Zr adatom on W(100)
functional: transition-state theory on RPBE with r²SCAN+rVV10's prefactor
remark: the same calculation in r2SCAN+rVV10 missed its lab check on barriers
adatom hop rate per path along the easy diffusion direction at 25 °C: 3.3e-08 s⁻¹
adatom hop rate per path along the easy diffusion direction at 100 °C: 0.00035 s⁻¹
adatom hop rate per path along the easy diffusion direction at 250 °C: 13 s⁻¹
adatom hop rate per path along the easy diffusion direction at 400 °C: 4600 s⁻¹

single Hf adatom, θ-TaN(0001) with full NH coverage in place of the next N
functional: transition-state theory on r²SCAN+rVV10
remark: this method missed its lab check on barriers; it has partly or wholly broken a bond of the surface; the program warned about an electronic state; the slab's magnetism may be an artefact; an idealized termination; the prefactor is assumed, and may be tenfold off
adatom hop rate per path along the easy diffusion direction at 25 °C: 4.5e-18 s⁻¹
adatom hop rate per path along the easy diffusion direction at 100 °C: 6.4e-12 s⁻¹
adatom hop rate per path along the easy diffusion direction at 250 °C: 7.3e-05 s⁻¹
adatom hop rate per path along the easy diffusion direction at 400 °C: 0.63 s⁻¹

isolated Ni adatom on strained Pt(111) (in-plane εxx = εyy = −1.5%)
functional: transition-state theory on PBEsol with r²SCAN+rVV10's prefactor
remark: not checked against measurements
adatom hop rate per path along the easy diffusion direction at 25 °C: 2.4e+08 s⁻¹
adatom hop rate per path along the easy diffusion direction at 100 °C: 1.6e+09 s⁻¹
adatom hop rate per path along the easy diffusion direction at 250 °C: 1.4e+10 s⁻¹
adatom hop rate per path along the easy diffusion direction at 400 °C: 4.6e+10 s⁻¹

a single Mn adatom on bare ZrN(100)
functional: transition-state theory on rev-vdW-DF2 with r²SCAN+rVV10's prefactor
remark: the same calculation in r2SCAN+rVV10 missed its lab check on barriers; the program warned about an electronic state
adatom hop rate per path along the easy diffusion direction at 25 °C: 390 s⁻¹
adatom hop rate per path along the easy diffusion direction at 100 °C: 41000 s⁻¹
adatom hop rate per path along the easy diffusion direction at 250 °C: 8.3e+06 s⁻¹
adatom hop rate per path along the easy diffusion direction at 400 °C: 1.6e+08 s⁻¹